rocksalt lanthanum nitride / DFT (PBEsol) / longitudinal wave speed cL in a polycrystal: 5.632 km/s / S-wave velocity of the polycrystalline material: 3.155 km/s / Debye temperature (elastic): 397.9 K; vs experiment: Debye temperature = 300 K (B1, calorimetric, computed per mole of metal atoms only, low-temperature specific heat)
MnFe5Sn2Ge2 (space group Cm, No. 8) / revTPSS (remark: doubtful: it includes the strain energy of another functional's geometry) / formation energy per atom: -0.11 eV/atom
In2GaAlO6 (space group R3, No. 146) / PBE+D3 / lowest Γ-point phonon frequency excluding acoustic modes (imaginary reported as negative): 134.2 cm⁻¹
cubic perovskite GeTiO3 / DFT (PBEsol) / VRH Poisson's ratio: 0.304 / longitudinal wave speed cL in a polycrystal: 7.984 km/s / S-wave velocity of the polycrystalline material: 4.236 km/s / Debye temperature (elastic): 627.7 K